Simulation summary

Compound & Symmetry & Method & Result \\
\hline
At6 Gd1 Li3 & #5 & r2SCAN+rVV10 & magnitude of the Gd spin magnetic moment with spin-orbit coupling 6.99 μB; total spin mag. moment incl. SO coupling 6.99 μB per formula unit \\
Cd2 Ni1 O6 Te1 & #14 & r2SCAN+U & magnitude of the Ni spin magnetic moment with spin-orbit coupling 1.71 μB \\
Co1 Mg1 Pt1 Sc1 & #216 & DFT (r2SCAN) & magnitude of the Co spin magnetic moment with spin-orbit coupling 1.49 μB \\
Ba3 O5 Te1 Yb2 & #123 & DFT (r2SCAN) & magnitude of the Yb spin magnetic moment with spin-orbit coupling 0.84 μB \\
Cl6 Cu2 Fr3 & #139 & r2SCAN+rVV10 & magnitude of the Cu spin magnetic moment with spin-orbit coupling 0.24 μB \\
Hf3MnAl3Ge2 & P-62m & DFT (r2SCAN) & magnitude of the Mn spin magnetic moment with spin-orbit coupling 0.93 μB \\
Tl2CeSbS4 & Imma & r2SCAN+rVV10 & magnitude of the Ce spin magnetic moment with spin-orbit coupling 0.96 μB \\
Fe1 Ni4 Pt7 & #2 & DFT (r2SCAN) & magnitude of the Fe spin magnetic moment with spin-orbit coupling 3.38 μB; magnitude of the Ni spin magnetic moment with spin-orbit coupling 0.93 μB; total spin mag. moment incl. SO coupling 8.96 μB per formula unit \\
Na1 Pt1 S3 U1 & #63 & DFT (r2SCAN) & magnitude of the U spin magnetic moment with spin-orbit coupling 1.30 μB \\
Al2 Au8 Mn1 & #2 & DFT (r2SCAN) & magnitude of the Mn spin magnetic moment with spin-orbit coupling 4.36 μB; total spin mag. moment incl. SO coupling 4.65 μB per formula unit \\
N3 Np2 & #206 & DFT (r2SCAN) & magnitude of the N spin magnetic moment with spin-orbit coupling 0.18 μB; total spin mag. moment incl. SO coupling 4.72 μB per formula unit \\
K1 Mo1 Np1 O6 & #163 & DFT (r2SCAN) & magnitude of the Np spin magnetic moment with spin-orbit coupling 1.32 μB; magnitude of the Mo spin magnetic moment with spin-orbit coupling 0.30 μB; total spin mag. moment incl. SO coupling 1.87 μB per formula unit \\
TlCu(SeO4)(OH) & P21/m & r2SCAN+U & magnitude of the Cu spin magnetic moment with spin-orbit coupling 0.73 μB \\
Ag3 F6 I2 Ru1 & #12 & DFT (r2SCAN) & magnitude of the Ru spin magnetic moment with spin-orbit coupling 1.56 μB \\
Cl2 Cr1 Cs2 I2 & #64 & r2SCAN+U+rVV10 & magnitude of the Cr spin magnetic moment with spin-orbit coupling 3.49 μB; total spin mag. moment incl. SO coupling 4.00 μB per formula unit \\
Br2 I4 Rb2 Tc1 & #139 & r2SCAN+rVV10 & magnitude of the Tc spin magnetic moment with spin-orbit coupling 2.20 μB \\